Simulation summary

Q: What does PW6B95-D3(BJ)//ωB97X-D3(BJ) (ωB97X-V for some structures) give for the gas-phase protolysis MoHCp(CO)3 + CH3OH → MoH(CH3O)(CO)3 + CpH (remark: the same calculation in ωB97M-V missed its lab check on activation energies; the saddle lies below the separated products)?
A: The activation enthalpy at 298 K relative to the separated reactants on the singlet surface is 152.4 kJ/mol.

Task: estimate the PW6B95-D3(BJ)//ωB97X-D3(BJ) result for the gas-phase reaction Ru(C2H5)Cp(CO)2 + Si(CH3)(OSiH3)3 → Ru(CH3)Cp(CO)2 + Si(OSiH3)3(CH2CH3) (second reactant: a molecular model of a methyl; surface modeled: a low-k organosilicate) (remark: not checked against measurements; part of the path wasn't followed, so the barrier may be higher).
Answer: activation enthalpy at 298 K relative to the separated reactants on the singlet surface 274.4 kJ/mol

Task: estimate the PBE0-D3(BJ)//ωB97X-D3(BJ) result for the addition reaction WOCl4 + HF → W(OH)Cl4F in the gas phase (remark: not checked against measurements).
Answer: activation enthalpy at 298 K relative to the separated reactants on the singlet surface 71.1 kJ/mol

Task: estimate the ωB97M-V//ωB97X-D3(BJ) result for the gas-phase ligand-exchange reaction SnHCl3 + BH3 → SnH2Cl2 + BH2Cl (remark: not checked against measurements).
Answer: activation enthalpy at 298 K relative to the separated reactants on the singlet surface 1.7 kJ/mol

Q: What does r2SCAN-D4//ωB97X-D3(BJ) give for the gas-phase abstraction Ni(tmeda)Cl2 + F → Ni(CH3N(CH2)CH2CH2N(CH3)CH3)Cl2 + HF (tmeda: tetramethylethylenediamine) (remark: the same calculation in ωB97M-V missed its lab check on activation energies; spin-contaminated; part of the path wasn't followed, so the barrier may be higher)?
A: The activation enthalpy at 298 K relative to the separated reactants on the doublet surface is -120.2 kJ/mol.

Q: What does r2SCAN-D4//ωB97X-D3(BJ) give for the gas-phase protolysis MoCl3I2 + HI → MoCl2I3 + HCl (remark: the same calculation in ωB97M-V missed its lab check on activation energies)?
A: The activation enthalpy at 298 K relative to the separated reactants on the doublet surface is 10.2 kJ/mol.

Task: estimate the PBE0-D3(BJ)//ωB97X-D3(BJ) result for the protolytic elimination of HF from Ti(OH)2F2 + H2O to form Ti(OH)3F in the gas phase (remark: the same calculation in ωB97M-V missed its lab check on activation energies; the saddle lies below the separated products).
Answer: activation enthalpy at 298 K relative to the separated reactants on the singlet surface 26.8 kJ/mol

Task: estimate the ωB97M-V//ωB97X-D3(BJ) result for the gas-phase reaction MoCp2 + C6H5OH → MoH(OC6H5)Cp2 (second reactant: a molecular model of a phenolic hydroxyl; surface modeled: an oxidised carbon mask, or a resist) (remark: not checked against measurements).
Answer: activation enthalpy at 298 K relative to the separated reactants on the singlet surface 41.7 kJ/mol

Q: What does ωB97M-V//ωB97X-D3(BJ) give for the gas-phase oxygen transfer Ir(acac)(cod) + N2O → IrO(acac)(cod) + N2 (acac: acetylacetonate, cod: 1,5-cyclooctadiene) (remark: this method missed its lab check on activation energies; spin-contaminated; strong spin-orbit coupling is left out; a far lower saddle may exist)?
A: The activation enthalpy at 298 K relative to the separated reactants on the singlet surface is 144.3 kJ/mol.

Q: What does PW6B95-D3(BJ)//ωB97X-D3(BJ) give for the gas-phase abstraction reaction between Cu(Me-amd) and CH3 producing Cu(CH3NC(CH3)NCH2) plus CH4 (Me-amd: N,N'-dimethylacetamidinate) (remark: the same calculation in ωB97M-V missed its lab check on activation energies)?
A: The activation enthalpy at 298 K relative to the separated reactants on the doublet surface is -38.6 kJ/mol.

Task: estimate the CCSD(T)//ωB97X-D3(BJ) result for the protolytic elimination of CH4 from SiClF(CH3)2 + HF to form SiClF2CH3 in the gas phase (remark: the same calculation in ωB97M-V missed its lab check on activation energies).
Answer: activation enthalpy at 298 K relative to the separated reactants on the singlet surface 153.2 kJ/mol

Task: estimate the r2SCAN-D4//ωB97X-D3(BJ) result for the gas-phase reaction CoCp2 + Si(OCH3)(OSiH3)3 → Co(CH3O)Cp + Si(OSiH3)3(cyclo[CHCHCHCHCH]) (second reactant: a molecular model of a methoxy group; surface modeled: silica) (remark: not checked against measurements; the saddle lies below the separated products; another of the model's groups binds in the highest saddle, which may lie too low).
Answer: 298 K activation enthalpy along the spin-quartet route from the free reactants 157.6 kJ/mol

Q: What does PW6B95-D3(BJ)//ωB97X-D3(BJ) give for the gas-phase silylation SiH(N(CH3)2)3 + Si2H6 → CH3N(CH3)SiH(SiH3)N(CH3)CH3 + SiH3N(CH3)2 (remark: not checked against measurements)?
A: The activation enthalpy at 298 K relative to the separated reactants on the singlet surface is 148.7 kJ/mol.

Task: estimate the PW6B95-D3(BJ)//ωB97X-D3(BJ) result for the gas-phase protolysis SiF3OH + H2O → SiF2(OH)2 + HF (remark: the same calculation in ωB97M-V missed its lab check on activation energies).
Answer: activation enthalpy at 298 K relative to the separated reactants on the singlet surface 88.0 kJ/mol

Task: estimate the PBE0-D3(BJ)//ωB97X-D3(BJ) result for the protolytic elimination of HCl from RuCl4 + HCOOH to form Ru(HCOO)Cl3 in the gas phase (remark: the same calculation in ωB97M-V missed its lab check on activation energies; a ground state's spin is unsure).
Answer: activation enthalpy at 298 K relative to the separated reactants on the singlet surface 47.7 kJ/mol

Task: estimate the ωB97M-V//ωB97X-D3(BJ) result for the gas-phase protolysis Ni(EtCp)2 + CH3OH → Ni(CH3O)(EtCp) + EtCpH (EtCpH: 1-ethylcyclopentadiene) (remark: this method missed its lab check on activation energies; the saddle lies below the separated products).
Answer: 298 K activation enthalpy for the triplet channel measured from the separated-reactant asymptote 84.7 kJ/mol